- orthorhombic CsCaVF₇ (#63): r2SCAN meta-GGA largest spin moment on one atom 1.000 μB